Computed values

HSE06 on r2SCAN geometries run on GaAs (space group F-43m), ordered alloy with Se on 1 of 8 As sites, neutral Ga8As7Se cell of symmetry F-43m, in tension along [111], other stresses relaxed (remark: on a coarse k-mesh that may miss the band edges) finished: E_g at the highest stress reached in r2SCAN (highest filled to lowest empty state, 0 if the impurity supplies carriers) = 0.00 eV
DFT (r2SCAN) run on NaCl (table salt) (space group Fm3̄m, #225), cleavage along the (110) plane, cleaved between atomic layers 1.98 Å apart, each surface terminated by both Na and Cl (remark: on a k-mesh that may miss the band edges) finished: computed E_g (rigid opening δ = 0.64 Å) = 5.57 eV
DFT (r2SCAN) run on BaF₂ (barium fluoride) (space group Fm3̄m, #225), cubic fluorite phase, [100] tensile loading, zero lateral and shear stresses (remark: on a k-mesh that may miss the band edges) finished: computed band-gap energy at 0% tensile elongation = 7.41 eV, computed band-gap energy at 1% tensile elongation = 7.38 eV, computed band-gap energy at 2.5% tensile elongation = 7.34 eV, computed band-gap energy at 5% tensile elongation = 7.22 eV, computed band-gap energy at 7.5% tensile elongation = 7.07 eV, computed band-gap energy at 10% tensile elongation = 6.89 eV
DFT (r2SCAN) run on AlAs (aluminum arsenide) (space group F4̄3m, #216), under isotropic tensile stress (remark: on a coarse k-mesh that may miss the band edges) finished: energy gap E_g at the strain of maximum r2SCAN stress = 0.00 eV